{"formula": "amorphous InZnO_x (In/Zn = 1/5)", "case": "Zn atom (bonded to 4 O; 3.32 Å from the defect) at an O vacancy (charge +2; the missing O was bonded to 4 Zn; nearest metals Zn at 1.9 Å, Zn at 2.0 Å, Zn at 2.1 Å, Zn at 2.9 Å and Zn at 3.3 Å)", "xc": "LAK on r²SCAN geometries", "remark": "such values missed their lab check; a learned potential made the glass", "⁶⁷Zn NQCC (C_Q) [MHz]": -26.7}
{"formula": "amorphous oxide with a metal composition of In:Ga:Zn = 3:1:2", "case": "Zn atom (bonded to 4 O; to 5 O without the defect; 2.07 Å from the defect) at an O vacancy holding one H (charge -1; as H on metal; the missing O was bonded to 1 In and 3 Zn; nearest metals Zn at 1.7 Å, Zn at 1.9 Å, In at 2.0 Å, Zn at 2.1 Å and Zn at 3.3 Å)", "xc": "r2SCAN", "remark": "such values missed their lab check; a learned potential made the glass; it may ionize in a larger cell; metals trap two of the electrons, and in HSE06 such forms are almost never as stable as charge +1", "⁶⁷Zn NQCC (C_Q) [MHz]": -15.6, "electric field gradient asymmetry parameter": 0.87}
{"formula": "amorphous InZnO_x (In/Zn = 1/2)", "case": "Zn atom (bonded to 4 O at 1.97 to 2.04 Å), defect-free, quenched sample 5", "xc": "LAK on r²SCAN geometries", "remark": "such values missed their lab check; a learned potential made the glass", "⁶⁷Zn NQCC (C_Q) [MHz]": 21.5}
{"formula": "amorphous In-Ga-Zn oxide (In:Ga:Zn = 1:3:6)", "case": "Zn atom (bonded to 4 O at 1.88 to 2.04 Å), defect-free, quenched sample 5", "xc": "r²SCAN with semicore states", "remark": "such values missed their lab check; a learned potential made the glass", "⁶⁷Zn NQCC (C_Q) [MHz]": -21.5}
{"formula": "amorphous oxide with a metal composition of In:Ga:Zn = 2:1:2", "case": "Zn atom (bonded to 4 O; to 5 O without the defect; 2.40 Å from the defect) at an O vacancy (charge +2; the missing O was bonded to 1 In and 3 Zn; nearest metals Zn at 1.9 Å, Zn at 2.4 Å, Zn at 2.4 Å, In at 2.6 Å and Zn at 3.1 Å)", "xc": "LAK on r²SCAN geometries", "remark": "such values missed their lab check; a learned potential made the glass", "⁶⁷Zn NQCC (C_Q) [MHz]": -18.8}
{"formula": "amorphous oxide with a metal composition of In:Ga:Zn = 1:2:1", "case": "Zn atom (bonded to 4 O; 3.94 Å from the defect) at an O vacancy holding one H (charge +1; as H on metal; the missing O was bonded to 2 In and 1 Ga; nearest metals Ga at 1.9 Å, In at 2.3 Å, In at 2.3 Å, Zn at 3.0 Å and In at 3.7 Å)", "xc": "r2SCAN", "remark": "such values missed their lab check; a learned potential made the glass", "⁶⁷Zn NQCC (C_Q) [MHz]": 13.1, "electric field gradient asymmetry parameter": 0.44}
{"formula": "amorphous oxide with a metal composition of In:Ga:Zn = 2:1:3", "case": "Zn atom (bonded to 4 O; 3.56 Å from the defect) at an O vacancy holding one H (charge -1; as H on metal; the missing O was bonded to 2 In and 1 Ga; nearest metals In at 1.9 Å, Ga at 1.9 Å, In at 2.4 Å, Zn at 2.6 Å and Zn at 3.3 Å)", "xc": "r2SCAN", "remark": "such values missed their lab check; a learned potential made the glass; it may ionize in a larger cell; metals trap two of the electrons, and in HSE06 such forms are almost never as stable as charge +1; the sign means little, as η is near 1", "⁶⁷Zn NQCC (C_Q) [MHz]": 12.9, "electric field gradient asymmetry parameter": 0.92}
{"formula": "amorphous GaZnO_x (Ga/Zn = 1/1)", "case": "Zn atom (bonded to 4 O at 1.97 to 2.12 Å), defect-free, quenched sample 8", "xc": "r²SCAN with semicore states", "remark": "such values missed their lab check; a learned potential made the glass; the sign means little, as η is near 1", "⁶⁷Zn NQCC (C_Q) [MHz]": 19.7}
{"formula": "amorphous Ga-Zn oxide (Ga:Zn = 1:5)", "case": "Zn atom (bonded to 4 O at 1.92 to 2.01 Å), defect-free, quenched sample 5", "xc": "LAK on r²SCAN geometries", "remark": "such values missed their lab check; a learned potential made the glass", "⁶⁷Zn NQCC (C_Q) [MHz]": 11.7}
{"formula": "amorphous InZnO_x (In/Zn = 1/3)", "case": "Zn atom (bonded to 4 O; 2.49 Å from the defect) at interstitial H (charge +1; as a hydroxyl; nearest metals Zn at 2.4 Å, Zn at 2.4 Å, Zn at 2.5 Å, Zn at 2.5 Å and In at 3.0 Å)", "xc": "r2SCAN", "remark": "such values missed their lab check; a learned potential made the glass; includes a lasting rearrangement of the glass", "⁶⁷Zn NQCC (C_Q) [MHz]": -17.9, "electric field gradient asymmetry parameter": 0.77}
{"formula": "amorphous GaZnO_x (Ga/Zn = 1/2)", "case": "Zn atom (bonded to 4 O; to 5 O without the defect; 2.42 Å from the defect) at an O vacancy holding two H (charge 0; as two H on metals; the missing O was bonded to 1 Ga and 3 Zn; nearest metals Ga at 1.7 Å, Zn at 2.2 Å, Zn at 2.4 Å, Zn at 2.5 Å and Zn at 3.3 Å)", "xc": "r2SCAN", "remark": "such values missed their lab check; a learned potential made the glass; includes a lasting rearrangement of the glass", "⁶⁷Zn NQCC (C_Q) [MHz]": 23.1, "electric field gradient asymmetry parameter": 0.88}
{"formula": "amorphous GaZnO_x (Ga/Zn = 2/1)", "case": "Zn atom (with a share of the trapped electrons; neighbours O at 1.98, 2.02 and 2.09 Å; nearest metal Ga at 2.37 Å; 3.27 Å from the defect) at interstitial H (charge -1; as a hydroxyl; nearest metals Ga at 2.4 Å, Ga at 2.4 Å, Ga at 2.6 Å, Ga at 2.9 Å and Ga at 3.0 Å)", "xc": "LAK on r²SCAN geometries", "remark": "such values missed their lab check; a learned potential made the glass; metals trap two of the electrons; includes a lasting rearrangement of the glass", "⁶⁷Zn NQCC (C_Q) [MHz]": -22.3, "electric field gradient asymmetry parameter": 0.59}
{"formula": "amorphous oxide with a metal composition of In:Ga:Zn = 5:1:6", "case": "Zn atom (neighbours O at 1.97, 1.99 and 2.05 Å; H at 1.64 Å; nearest metal Zn at 2.83 Å; 1.64 Å from the defect) at interstitial H (charge -1; as H on metal; nearest metals Zn at 1.6 Å, In at 2.0 Å, In at 3.3 Å, In at 3.3 Å and Zn at 3.4 Å)", "xc": "HSE06 on r²SCAN geometries", "remark": "such values missed their lab check; a learned potential made the glass; usually not the lowest form at this charge", "⁶⁷Zn NQCC (C_Q) [MHz]": -16.6, "electric field gradient asymmetry parameter": 0.84}
{"formula": "amorphous InZnO_x (In/Zn = 2/1)", "case": "Zn atom (bonded to 4 O; 3.59 Å from the defect) at interstitial H (charge +1; as a hydroxyl; nearest metals Zn at 2.4 Å, Zn at 2.6 Å, In at 2.7 Å, In at 2.9 Å and In at 2.9 Å)", "xc": "HSE06 on r²SCAN geometries", "remark": "such values missed their lab check; a learned potential made the glass", "⁶⁷Zn NQCC (C_Q) [MHz]": 18.1}
{"formula": "amorphous oxide with a metal composition of In:Ga:Zn = 2:3:1", "case": "Zn atom (bonded to 5 O; to 4 O without the defect; 3.53 Å from the defect) at interstitial H (charge +1; as a hydroxyl; nearest metals Ga at 2.4 Å, Ga at 2.5 Å, Ga at 2.6 Å, In at 2.8 Å and Zn at 2.8 Å)", "xc": "HSE06 on r²SCAN geometries", "remark": "such values missed their lab check; a learned potential made the glass", "⁶⁷Zn NQCC (C_Q) [MHz]": 10.8}
{"formula": "low-density amorphous InGaZnO₄ (4.75 g/cm³)", "case": "Zn atom (bonded to 3 O; 3.61 Å from the defect) at an O vacancy with one H 4.3 Å away (charge +1; as H on metal; the missing O was bonded to 2 In and 1 Ga; the metals nearest to the vacant site are Ga at 1.9 Å, In at 2.4 Å, In at 2.9 Å, Zn at 3.3 Å and Zn at 4.0 Å)", "xc": "r2SCAN", "remark": "such values missed their lab check; a learned potential made the glass", "⁶⁷Zn NQCC (C_Q) [MHz]": 48.2, "electric field gradient asymmetry parameter": 0.10}
{"formula": "amorphous oxide with a metal composition of In:Ga:Zn = 1:1:4", "case": "Zn atom (bonded to 4 O; 3.98 Å from the defect) at interstitial H (charge +1; as a hydroxyl; nearest metals Zn at 2.3 Å, Ga at 2.4 Å, Zn at 2.5 Å, Ga at 2.6 Å and Zn at 3.1 Å)", "xc": "LAK on r²SCAN geometries", "remark": "such values missed their lab check; a learned potential made the glass; includes a lasting rearrangement of the glass", "⁶⁷Zn NQCC (C_Q) [MHz]": 14.6}
{"formula": "amorphous Ga-Zn oxide (Ga:Zn = 5:1)", "case": "Zn atom (bonded to 4 O at 1.89 to 2.01 Å) (the lower in coupling of 2 such), defect-free, quenched sample 5", "xc": "LAK on r²SCAN geometries", "remark": "such values missed their lab check; a learned potential made the glass", "⁶⁷Zn NQCC (C_Q) [MHz]": -24.8}